Calculated properties

crystal & space group & case & method & remark & enthalpy of formation [eV atom⁻¹] & measured \\
\hline
RuBC & P2$_{1}$/m & SL with (m, n) = (2, 2) & TM & - & 0.3 & - \\
ReAlSi & P4/nmm & - & r2SCAN-L & - & -0.4 & - \\
ordered Ta$_{0.5}$Nb$_{0.5}$S$_{2}$ & R3m & SL with (m, n) = (2, 2) & SG4 & doubtful: it includes the strain energy of another functional's geometry & -1.1 & - \\
ZrScAl & P3m1 & 4 + 4 superlattice & DFT-LDA & - & -0.4 & - \\
MoWFe6 & Amm2 & 1 + 1 superlattice & PET-OMat-S (machine-learned potential) & - & 0.1 & - \\
Mg2Pt2AlGa & P-6m2 & 1 + 1 superlattice & DFT-LDA & doubtful: it includes the strain energy of another functional's geometry & -0.8 & - \\
CoNi$_{3}$Se$_{2}$S$_{2}$ & P$\bar{4}$2m & SL with (m, n) = (2, 2) & rVV10 & - & -0.3 & - \\
Co$_{2}$LiGe & Fm$\bar{3}$m & - & optPBE-vdW & - & -0.2 & - \\
CdTiAlGa & Pmmm & SL with (m, n) = (1, 1) & hybrid DFT (HSE06) & - & -0.2 & - \\
Hf$_{3}$Nb$_{3}$Si$_{2}$ & R32 & SL with (m, n) = (1, 1) & DFT (r2SCAN) & - & -0.3 & - \\
hexagonal yttrium sesquioxide & P$\bar{3}$m1 & - & hybrid DFT (HSE06) & - & -3.7 & Y2O3 (C): formation enthalpy -1905.3 kJ/mol (298 K) \\
ordered CoZnSn$_{0.5}$Ge$_{0.5}$ & Cm & SL with (m, n) = (2, 2) & MACE-MPA-0 (machine-learned potential) & - & -0.1 & - \\
TaNb$_{2}$In & P2/m & SL with (m, n) = (1, 1) & DFT-LDA & doubtful: it includes the strain energy of another functional's geometry & 0.2 & - \\
Au$_{4}$TiCu & C2/m & SL with (m, n) = (2, 2) & SevenNet-l3i5 (machine-learned potential) & - & -0.2 & - \\
nickel monocarbide & Cmcm & - & SCAN & - & 0.6 & - \\
Ti$_{3}$Te & Cmcm & - & DFT (PBEsol) & - & -0.4 & - \\
Ti$_{4}$ZnGaN$_{2}$ & P$\bar{6}$m2 & SL with (m, n) = (1, 1) & PET-OMAD-S (machine-learned potential) & - & -1.3 & - \\
CoNiFeCu & Pmn2$_{1}$ & SL with (m, n) = (2, 2) & PET-OMat-S (machine-learned potential) & - & 0.1 & - \\
Mn$_{2}$FeIr$_{2}$CoAl$_{2}$ & P$\bar{4}$m2 & - & DFT (PBEsol) & - & -0.4 & - \\
TiNb$_{2}$Cd & P4$_{2}$/mmc & - & SevenNet-l3i5 (machine-learned potential) & - & 0.1 & - \\
SrRhNiSb$_{2}$ & P4/nmm & - & AM05 & doubtful: it includes the strain energy of another functional's geometry & -0.6 & - \\
Ca$_{2}$PtRhSi$_{2}$ & P2$_{1}$/m & SL with (m, n) = (2, 2) & PET-OMat-S (machine-learned potential) & - & -0.8 & - \\
ordered PtPdSi$_{0.5}$Ge$_{0.5}$ & P4/nmm & SL with (m, n) = (2, 2) & DFT (PBEsol) & - & -0.6 & - \\
Pt$_{6}$SnPb & R$\bar{3}$m & SL with (m, n) = (2, 2) & DFT (PBEsol) & - & -0.2 & - \\
Y$_{10}$CP & R$\bar{3}$m & SL with (m, n) = (1, 1) & DFT (r2SCAN) & - & -0.4 & - \\
1T-platinum(IV) selenide & - & - & HSE06+D3(BJ) & doubtful: it includes the strain energy of another functional's geometry & -0.5 & - \\
delta′-NbN & P63/mmc & - & PET-OMat-S (machine-learned potential) & - & -1.1 & NbN (phase not stated): formation enthalpy -59 kcal/mol (298 K) \\
Cs$_{2}$LaReN$_{4}$ & I$\bar{4}$ & - & DFT (r2SCAN) & - & -0.8 & - \\
cubic inverse perovskite Ca$_{3}$GeO & - & - & hybrid DFT (HSE06) & - & -1.6 & - \\
TaRuCoAl & F$\bar{4}$3m & - & optB88-vdW & doubtful: it includes the strain energy of another functional's geometry & -0.5 & - \\
Ni3GeTe2 & - & sheet & r2SCAN+rVV10 & - & -0.2 & - \\
Ni$_{2}$Au & P$\bar{3}$m1 & - & OFR2 & doubtful: it includes the strain energy of another functional's geometry & 0.2 & - \\